Computed values

Within MS-PBEl, tetragonal GeO4Ti (I-4m2) is found to have a mean atomic volume of 11.3 Å³/atom.
Ba3SrPt4Ni4 (Pmm2) was studied in LDA, where its density of states within about 0.4 eV of the Fermi energy equals 0.622 states/eV per atom.
tetragonal ordered Cd0.5Mg0.5O (P4/mmm) was studied in LDA, where its theoretical electronic band gap equals 0.45 eV.
tetragonal BaBiCaF (P4/nmm) was studied in SevenNet-l3i5+D3(BJ) (machine-learned potential), where its lowest zone-centre optic mode frequency (negative when imaginary) equals 11.12 1/cm.
WFe3Si2 (P4/mmm) was studied in SevenNet-0 (machine-learned potential) (remark: doubtful: it relaxed to a cell whose proportions differ from the given one's by over 8%), where its mean atomic volume equals 11.6 Å³/atom.
rhombohedral Ge4Ni2Pt (R-3m) was studied in MACE-MPA-0 (machine-learned potential), where its lowest zone-centre optic mode frequency (negative when imaginary) equals 66.64 1/cm.
Within r2SCAN+rVV10, orthorhombic PbPtSeTe (Pmn21) is found to have a mean atomic volume of 25.4 Å³/atom.
In experiments on OZn (P63mc), the band gap is 3.2 eV (wurtzite). Within mTASK, OZn is found to have a theoretical minimum vertical band gap of 2.135 eV.
Within PET-OMat-S (machine-learned potential), rhombohedral F6NiRh (R-3) (ε_biax = +2.4% in the (0001) plane) is found to have a lowest zone-centre optic mode frequency (negative when imaginary) of 117.4 1/cm.
Within LDA, tetragonal Al3Ga3Mo2Ni4 (I4/mmm) is found to have a density of states within about 0.4 eV of the Fermi energy of 0.515 states/eV per atom.
monoclinic Se4Sn2Te2Ti (C2/m) (P = 6 GPa) was studied in SCAN+rVV10, where its density of states within about 0.2 eV of the Fermi energy equals 0.321 states/eV per atom.
Y4CS3 (I4/mmm) was studied in r2SCAN, where its density of states within about 0.2 eV of the Fermi energy equals 0.294 states/eV per atom.